Calculated properties

Calculations on SiHF⁻ formation by electron attachment to gas-phase SiHF₂ with loss of a neutral fluorine atom with B2GP-PLYP-D3(BJ)//ωB97X-D3(BJ) (remark: not checked against measurements) yield a thermochemical threshold at 0 K of 4.56 eV.

Calculations on electron ionization of gaseous RhH with loss of a neutral hydrogen atom to leave Rh⁺ + 2e⁻ with PBE0-D3(BJ)//ωB97X-D3(BJ) (remark: not checked against measurements; an atom's spin-orbit lowering may be too small) yield a thermochemical threshold at 0 K of 10.33 eV.

Calculations on the gas-phase dissociative ionization e⁻ + AgCl(CNMe) → AgCl + CNMe⁺ + 2 e⁻ (CNMe: methyl isocyanide) with CCSD(T)//ωB97X-D3(BJ) (remark: not checked against measurements) yield a thermochemical threshold at 0 K of 12.97 eV.

Calculations on the gas-phase dissociative ionization e⁻ + BCl2(NHtBu) → BCl(NHtBu) + Cl⁺ + 2 e⁻ with B2GP-PLYP-D3(BJ)//ωB97X-D3(BJ) (remark: not checked against measurements) yield a thermochemical threshold at 0 K of 17.93 eV.

Calculations on the gas-phase dissociative electron attachment e⁻ + NbF3Cl2 → NbF3Cl + Cl⁻ with r2SCAN-D4//ωB97X-D3(BJ) (remark: not checked against measurements) yield a thermochemical threshold at 0 K of 0.14 eV.

With PBE0-D3(BJ)//ωB97X-D3(BJ), we obtain for electron-impact ion-pair formation from gas-phase GeCl(NH₂) giving Ge(NH₂)⁺ and Cl⁻ (remark: not checked against measurements) a thermochemical threshold at 0 K of 7.54 eV.

With ωB97M-V//ωB97X-D3(BJ), we obtain for the gas-phase dissociative ionization e⁻ + HfMe4 → HfMe3 + CH3⁺ + 2 e⁻ (remark: not checked against measurements) a thermochemical threshold at 0 K of 13.32 eV.

With CCSD(T)//ωB97X-D3(BJ), we obtain for electron-impact ion-pair formation from gas-phase TiCl₂(NH₃) giving TiCl(NH₃)⁺ and Cl⁻ (remark: not checked against measurements) a thermochemical threshold at 0 K of 7.57 eV.

Calculations on the gas-phase EI fragmentation TaO₂Br + e⁻ → [TaOBr]⁺ + O + 2e⁻ with PBE0-D3(BJ)//ωB97X-D3(BJ) (remark: not checked against measurements) yield a thermochemical threshold at 0 K of 14.63 eV.

With r2SCAN-D4//ωB97X-D3(BJ), we obtain for the gas-phase ion-pair formation e⁻ + AlCl2(NCO) → AlCl2⁺ + NCO⁻ + e⁻ (remark: not checked against measurements) a thermochemical threshold at 0 K of 9.59 eV.

Calculations on the gas-phase ion-pair formation e⁻ + IrCp(C2Me2)(CO) → Ir(C2Me2)(CO)⁺ + Cp⁻ + e⁻ (C2Me2: 2-butyne) with r2SCAN-D4//ωB97X-D3(BJ) (remark: not checked against measurements) yield a thermochemical threshold at 0 K of 8.88 eV.

With r2SCAN-D4//ωB97X-D3(BJ), we obtain for the gas-phase ion-pair formation e⁻ + AlMe3(OH2) → AlMe2(OH2)⁺ + CH3⁻ + e⁻ (remark: not checked against measurements) a thermochemical threshold at 0 K of 8.58 eV.

Calculations on the gas-phase dissociative electron attachment e⁻ + SnH3Me → SnH3⁻ + CH3 with CCSD(T)//ωB97X-D3(BJ) (remark: not checked against measurements) yield a thermochemical threshold at 0 K of 1.04 eV.

Calculations on the gas-phase dissociative ionization e⁻ + InMeI → InI⁺ + CH3 + 2 e⁻ with PBE0-D3(BJ)//ωB97X-D3(BJ) (remark: not checked against measurements) yield a thermochemical threshold at 0 K of 9.40 eV.

Calculations on ion-pair production in the gas phase (e + SO(OH) → SO⁺ + OH⁻ + e) with ωB97M-V//ωB97X-D3(BJ) (remark: not checked against measurements) yield a thermochemical threshold at 0 K of 11.51 eV.

With r2SCAN-D4//ωB97X-D3(BJ), we obtain for electron-impact ion-pair formation from gas-phase CCl₃Br giving CCl₂Br⁺ and Cl⁻ (remark: not checked against measurements) a thermochemical threshold at 0 K of 7.09 eV.

With PBE0-D3(BJ)//ωB97X-D3(BJ), we obtain for the gas-phase EI fragmentation Sn(OAc) + e⁻ → [OAc]⁺ (rearrangement ion) + Sn + 2e⁻ (remark: not checked against measurements; an atom's spin-orbit lowering may be too small) a thermochemical threshold at 0 K of 11.78 eV.

With PBE0-D3(BJ)//ωB97X-D3(BJ), we obtain for the gas-phase dissociative ionization e⁻ + CF3CH2CH3 → CH3CH2CF2 + F⁺ + 2 e⁻ (parent molecule: 1,1,1-trifluoropropane) a thermochemical threshold at 0 K of 22.71 eV.

Calculations on the gas-phase dissociative electron attachment e⁻ + SiEt(OMe)2 → SiEt(OMe)⁻ + OCH3 with PBE0-D3(BJ)//ωB97X-D3(BJ) (remark: not checked against measurements) yield a thermochemical threshold at 0 K of 3.01 eV.

With B2GP-PLYP-D3(BJ)//ωB97X-D3(BJ), we obtain for the gas-phase ion-pair formation e⁻ + Te(NMe2) → Te⁻ + NMe2⁺ + e⁻ (remark: not checked against measurements; a ground state's spin is unsure; the ion is taken intact, though it has a lower isomer) a thermochemical threshold at 0 K of 8.88 eV.

Calculations on the BH₂ + H⁻ channel of DEA to gaseous BH₃ with ωB97M-V//ωB97X-D3(BJ) (remark: not checked against measurements) yield a thermochemical threshold at 0 K of 3.76 eV.

Calculations on the gas-phase dissociative electron attachment e⁻ + EtCHO → CH2CH2CHO + H⁻ (parent molecule: propanal) with B2GP-PLYP-D3(BJ)//ωB97X-D3(BJ) (remark: not checked against measurements) yield a thermochemical threshold at 0 K of 3.71 eV.

With ωB97M-V//ωB97X-D3(BJ), we obtain for the gas-phase dissociative ionization e⁻ + TiCp(NMe2) → Ti(NMe2)⁺ + Cp + 2 e⁻ (remark: not checked against measurements) a thermochemical threshold at 0 K of 10.18 eV.

With CCSD(T)//ωB97X-D3(BJ), we obtain for the gas-phase dissociative ionization e⁻ + SiFBr3 → SiBr3⁺ + F + 2 e⁻ (remark: not checked against measurements) a thermochemical threshold at 0 K of 14.03 eV.